1. rhombohedral Co9MoTa2 in R3m, rhombohedral: r2SCAN formation energy 0.00 eV per atom
2. trigonal Co8W2NbTa in P3m1, trigonal: MS1 (remark: doubtful: it includes the strain energy of another functional's geometry) formation energy -0.04 eV per atom
3. tetragonal Au4Ti in I4/m, tetragonal: LDA (remark: doubtful: it includes the strain energy of another functional's geometry) formation energy -0.33 eV per atom
4. BaZn2Si in P63/mmc: r2SCAN+SOC formation energy -0.20 eV per atom